Simulation summary

We ran DFT-r2SCAN on YBiO3 [R3c] and found that its frequency of the strongest IR mode is 266 1/cm, its IIR of the strongest band is 983 km/mol, its sum of IR intensities is 4986 km/mol and its highest polar LO phonon frequency is 579 1/cm.
When C22H24CuN4O4 [P-1, triclinic] is calculated with r2SCAN+rVV10 and HSE06, the frequency of the strongest IR mode is 3105 1/cm, the IIR of the strongest band is 5312 km/mol, the sum of IR intensities is 11902 km/mol and the highest polar LO phonon frequency is 3252 1/cm.
When K2GeAs2 [Ibam, orthorhombic] is calculated with r2SCAN+rVV10 and r2SCAN, the frequency of the strongest IR mode is 223 1/cm, the IIR of the strongest band is 484 km/mol, the sum of IR intensities is 851 km/mol and the highest polar LO phonon frequency is 274 1/cm.
When Er2Co(SO4)2(TeO3)2 [P-1, triclinic] is calculated with r2SCAN+U and HSE06, the frequency of the strongest IR mode is 1160 1/cm, the IIR of the strongest band is 2262 km/mol, the sum of IR intensities is 14057 km/mol and the highest polar LO phonon frequency is 1227 1/cm.
We ran r2SCAN+rVV10 and r2SCAN on Al2TeSe4 [I4/m, tetragonal] and found that its frequency of the strongest IR mode is 341 1/cm, its IIR of the strongest band is 1306 km/mol, its sum of IR intensities is 3089 km/mol and its highest polar LO phonon frequency is 402 1/cm.
We ran DFT-r2SCAN on Sr2TaN3 [C2/c, monoclinic] and found that its frequency of the strongest IR mode is 742 1/cm, its IIR of the strongest band is 1556 km/mol, its sum of IR intensities is 6542 km/mol and its highest polar LO phonon frequency is 966 1/cm.
When LHO [Cmc21, orthorhombic] is calculated with DFT-r2SCAN, the frequency of the strongest IR mode is 261 1/cm, the IIR of the strongest band is 2048 km/mol, the sum of IR intensities is 12211 km/mol and the highest polar LO phonon frequency is 786 1/cm.
When BiNiRhO6 [P42nm] is calculated with r2SCAN+U and PBEsol+U, the frequency of the strongest IR mode is 512 1/cm, the IIR of the strongest band is 2905 km/mol, the sum of IR intensities is 11582 km/mol and the highest polar LO phonon frequency is 694 1/cm.
We ran DFT-r2SCAN on zircon terbium orthovanadate and found that its frequency of the strongest IR mode is 794 1/cm, its IIR of the strongest band is 2803 km/mol, its sum of IR intensities is 5608 km/mol and its highest polar LO phonon frequency is 968 1/cm.
We ran DFT-r2SCAN on YSnF7 [P21] and found that its frequency of the strongest IR mode is 563 1/cm, its IIR of the strongest band is 374 km/mol, its sum of IR intensities is 2582 km/mol and its highest polar LO phonon frequency is 646 1/cm.
We ran DFT-r2SCAN on LiP5 [Pna21, orthorhombic] and found that its frequency of the strongest IR mode is 361 1/cm, its IIR of the strongest band is 164 km/mol, its sum of IR intensities is 966 km/mol and its highest polar LO phonon frequency is 495 1/cm.
We ran r2SCAN+rVV10 and r2SCAN on Hg2O(NO3) [P21/c, monoclinic] and found that its frequency of the strongest IR mode is 1285 1/cm, its IIR of the strongest band is 1006 km/mol, its sum of IR intensities is 3446 km/mol and its highest polar LO phonon frequency is 1417 1/cm.
We ran r2SCAN and HSE06 on Ag2MnGeS4 [I-4, tetragonal] and found that its frequency of the strongest IR mode is 367 1/cm, its IIR of the strongest band is 617 km/mol, its sum of IR intensities is 1992 km/mol and its highest polar LO phonon frequency is 401 1/cm.
We ran DFT-r2SCAN on caesium magnesium phosphate [P21/c, monoclinic] and found that its frequency of the strongest IR mode is 1032 1/cm, its IIR of the strongest band is 841 km/mol, its sum of IR intensities is 3791 km/mol and its highest polar LO phonon frequency is 1175 1/cm.
We ran r2SCAN+rVV10 and r2SCAN on In4As3P [P-43m, cubic] and found that its frequency of the strongest IR mode is 216 1/cm, its IIR of the strongest band is 1184 km/mol, its sum of IR intensities is 2174 km/mol and its highest polar LO phonon frequency is 314 1/cm.
When MgAs2O6 [P-31m, trigonal] is calculated with DFT-r2SCAN, the frequency of the strongest IR mode is 552 1/cm, the IIR of the strongest band is 2512 km/mol, the sum of IR intensities is 6066 km/mol and the highest polar LO phonon frequency is 793 1/cm.
We ran DFT-r2SCAN on Na2Li(NH2)3 [P42/m, tetragonal] and found that its frequency of the strongest IR mode is 178 1/cm, its IIR of the strongest band is 289 km/mol, its sum of IR intensities is 2613 km/mol and its highest polar LO phonon frequency is 3499 1/cm.
When Cs3Zr2I9 [P63/mmc] is calculated with r2SCAN+rVV10 and r2SCAN, the frequency of the strongest IR mode is 183 1/cm, the IIR of the strongest band is 531 km/mol, the sum of IR intensities is 1080 km/mol and the highest polar LO phonon frequency is 197 1/cm.
We ran r2SCAN+U and HSE06 on Mn2CrO4 [C2/c, monoclinic] and found that its frequency of the strongest IR mode is 478 1/cm, its IIR of the strongest band is 838 km/mol, its sum of IR intensities is 4549 km/mol and its highest polar LO phonon frequency is 715 1/cm.
We ran DFT-r2SCAN on Ba3Te2O9 [P63/mmc, hexagonal] and found that its frequency of the strongest IR mode is 700 1/cm, its IIR of the strongest band is 2060 km/mol, its sum of IR intensities is 7758 km/mol and its highest polar LO phonon frequency is 759 1/cm.
When Na3B7O12 [P-1, triclinic] is calculated with DFT-r2SCAN, the frequency of the strongest IR mode is 901 1/cm, the IIR of the strongest band is 2410 km/mol, the sum of IR intensities is 17396 km/mol and the highest polar LO phonon frequency is 1526 1/cm.
When Cs2EuNb6Br18 [R-3, rhombohedral] is calculated with PBEsol+U, the frequency of the strongest IR mode is 211 1/cm, the IIR of the strongest band is 531 km/mol, the sum of IR intensities is 1837 km/mol and the highest polar LO phonon frequency is 267 1/cm.
When beta-GeSe2 [P21/c] is calculated with r2SCAN+rVV10 and r2SCAN, the frequency of the strongest IR mode is 249 1/cm, the IIR of the strongest band is 132 km/mol, the sum of IR intensities is 422 km/mol and the highest polar LO phonon frequency is 335 1/cm.
We ran DFT-r2SCAN on aluminum orthophosphate [I-4, tetragonal] and found that its frequency of the strongest IR mode is 1113 1/cm, its IIR of the strongest band is 2071 km/mol, its sum of IR intensities is 4434 km/mol and its highest polar LO phonon frequency is 1240 1/cm.